Simulation summary

| crystal | space group | case | method | remark | result |
|---|---|---|---|---|---|
| YCuIn | P31m | Au_Cu center (next to 3 In and 6 Y), site fraction 1/9 | r2SCAN | - | near-Fermi-level density of states (DOS, window half-width ≈ 0.4 eV) 0.414 states/eV per atom |
| La2InGe2 | P4/mbm | - | PBEsol | - | near-Fermi-level density of states (DOS, window half-width ≈ 0.4 eV) 0.486 states/eV per atom; Hill-averaged shear modulus GH 35.29 GPa; Young's modulus (Voigt–Reuss–Hill average) 89.42 GPa; elastic stiffness coefficient c11 81.57 GPa; elastic stiffness coefficient c12 42.99 GPa; elastic stiffness coefficient c13 57.25 GPa |
| GdCo2Si2 | I4/mmm | - | PBEsol | - | near-Fermi-level density of states (DOS, window half-width ≈ 0.4 eV) 0.617 states/eV per atom; highest spin magnetic moment among all atomic sites 7.029 μ_B |
| Pt4Au3 | R-3m | - | LDA | - | near-Fermi-level density of states (DOS, window half-width ≈ 0.4 eV) 0.995 states/eV per atom |
| La3IrNi2Sn3 | P31m | - | r2SCAN+SOC | - | near-Fermi-level density of states (DOS, window half-width ≈ 0.4 eV) 0.462 states/eV per atom |
| RuB2 | Pmmn | S substituting for B, 1 in 16 | r2SCAN | - | near-Fermi-level density of states (DOS, window half-width ≈ 0.4 eV) 0.249 states/eV per atom |
| Mn2VCo6Ge3 | Immm | - | PBEsol | - | near-Fermi-level density of states (DOS, window half-width ≈ 0.4 eV) 0.617 states/eV per atom; electron spin polarization in an energy window around EF 25.87 %; Hill-averaged shear modulus GH 96.03 GPa; Young's modulus (Voigt–Reuss–Hill average) 251.8 GPa; ω_max(Γ) of the simulation cell 292.1 1/cm; highest spin magnetic moment among all atomic sites 3.118 μ_B |
| NiAs-type SnCu | - | Mg_Sn center, site fraction 1/16 | r2SCAN+D3(BJ)-ATM | - | near-Fermi-level density of states (DOS, window half-width ≈ 0.4 eV) 0.306 states/eV per atom |
| Ti3Rh2NiGaAl2 | Amm2 | Nb_Ti center (site 1 of 2), 11.1% Nb doping | HSE06 | - | near-Fermi-level density of states (DOS, window half-width ≈ 0.4 eV) 0.252 states/eV per atom |
| TaWMo3 | I4mm | vanadium atom occupying a tantalum lattice site, 11.1% V doping | PBEsol | - | near-Fermi-level density of states (DOS, window half-width ≈ 0.4 eV) 0.455 states/eV per atom |
| PtIn2 | Fm-3m | Si substituting for Pt, 6.25% Si | r2SCAN | doubtful | near-Fermi-level density of states (DOS, window half-width ≈ 0.4 eV) 0.338 states/eV per atom |
| ScMnFe4 | F-43m | Os substituting for Fe, 1 in 16 | PBEsol | - | near-Fermi-level density of states (DOS, window half-width ≈ 0.4 eV) 1.002 states/eV per atom; electron spin polarization in an energy window around EF 25.23 %; total spin magnetic moment of the cell 37.42 μ_B; highest spin magnetic moment among all atomic sites 3.254 μ_B |
| Ti2Ag2Cu2AlGa | P-4m2 | - | TM | doubtful: the cells may differ in a second way, such as a distortion that only some of them made, so their differences needn't come from the stated change | near-Fermi-level density of states (DOS, window half-width ≈ 0.4 eV) 0.548 states/eV per atom |
| Y2NO | R-3m | Cl substituting for N, 1 in 7 | r2SCAN+D3(BJ)-ATM | - | near-Fermi-level density of states (DOS, window half-width ≈ 0.4 eV) 0.252 states/eV per atom |
| Ba3Ti2InO9 | P-3m1 | - | HSE06 | - | near-Fermi-level density of states (DOS, window half-width ≈ 0.4 eV) 0.219 states/eV per atom; electron spin polarization in an energy window around EF -87.20 %; highest spin magnetic moment among all atomic sites 0.277 μ_B |
| Ti3Ga2N | P4_132 | - | LDA | - | near-Fermi-level density of states (DOS, window half-width ≈ 0.4 eV) 0.718 states/eV per atom |
| TaPt2SSe5 | P3m1 | - | sX-LDA | - | near-Fermi-level density of states (DOS, window half-width ≈ 0.4 eV) 0.226 states/eV per atom |
| Sc5Si2Te | Fmmm | Se substituting for Te, 1 in 4 | HSE06 | - | near-Fermi-level density of states (DOS, window half-width ≈ 0.4 eV) 0.888 states/eV per atom |
| Ir2Si | Pnma | Sb_Si center, site fraction 1/8 | optB88-vdW | - | near-Fermi-level density of states (DOS, window half-width ≈ 0.4 eV) 0.524 states/eV per atom |
| Fe2Si | P-3m1 | As substituting for Si, 1 in 12 | r2SCAN | doubtful | near-Fermi-level density of states (DOS, window half-width ≈ 0.4 eV) 0.416 states/eV per atom; electron spin polarization in an energy window around EF 41.18 %; total spin magnetic moment of the cell 25.03 μ_B; highest spin magnetic moment among all atomic sites 2.803 μ_B |
| Ca2Pd6Sb | C2/m | Au substituting for Pd (10-fold site), 1 in 24 | vdW-DF-C09 | - | near-Fermi-level density of states (DOS, window half-width ≈ 0.4 eV) 0.475 states/eV per atom |
| TiNbW2Al12 | Pmmm | neutral W_Al center (site 1 of 6), 32-atom supercell | HSE06 | - | near-Fermi-level density of states (DOS, window half-width ≈ 0.4 eV) 0.242 states/eV per atom |
| TiCu6GeSe8 | I-4m2 | - | r2SCAN | - | near-Fermi-level density of states (DOS, window half-width ≈ 0.4 eV) 0.541 states/eV per atom |
| RhPt5 | P4/mmm | - | HSE06 | - | near-Fermi-level density of states (DOS, window half-width ≈ 0.4 eV) 1.092 states/eV per atom |
| PdNi2Si4 | R-3m | Ga_Si center (9-fold site), site fraction 1/16 | HSE06 | - | near-Fermi-level density of states (DOS, window half-width ≈ 0.4 eV) 0.223 states/eV per atom |
| Sc3Te4 | Cmmm | Br substituting for Te (5-fold site), 1 in 16 | r2SCAN+SOC | - | near-Fermi-level density of states (DOS, window half-width ≈ 0.4 eV) 0.451 states/eV per atom |
| SrAu3Ag2 | P6/mmm | Li_Au center, site fraction 1/18 | BEEF-vdW | - | near-Fermi-level density of states (DOS, window half-width ≈ 0.4 eV) 0.375 states/eV per atom |
| CoPd3Se6 | R-3 | - | vdW-DF-C09 | - | near-Fermi-level density of states (DOS, window half-width ≈ 0.4 eV) 0.610 states/eV per atom |
| Sc6In2N | Fm-3m | - | HSE06 | - | near-Fermi-level density of states (DOS, window half-width ≈ 0.4 eV) 0.749 states/eV per atom |
| LaFeCoB2 | I-4m2 | - | BEEF-vdW | doubtful: the average over energy may be far from the value at the Fermi level itself, and can even change the other way | near-Fermi-level density of states (DOS, window half-width ≈ 0.4 eV) 0.629 states/eV per atom |
| Sr2FeGa3 | P63/mmc | Mn substituting for Fe, 1 in 6 | r2SCAN | not the ground state | near-Fermi-level density of states (DOS, window half-width ≈ 0.4 eV) 0.449 states/eV per atom; electron spin polarization in an energy window around EF -14.02 %; total spin magnetic moment of the cell 16.71 μ_B; highest spin magnetic moment among all atomic sites 3.882 μ_B |
| TiFe2Ir | F-43m | Au_Ir center, site fraction 1/8 | r2SCAN | doubtful | near-Fermi-level density of states (DOS, window half-width ≈ 0.4 eV) 0.495 states/eV per atom; electron spin polarization in an energy window around EF -12.40 %; total spin magnetic moment of the cell 40.07 μ_B; highest spin magnetic moment among all atomic sites 3.162 μ_B |